First-principles data

Q: What does LAK give for orthorhombic PdPBr [P212121] (remark: doubtful: it includes the strain energy of another functional's geometry)?
A: The formation energy per atom is -0.24 eV atom⁻¹.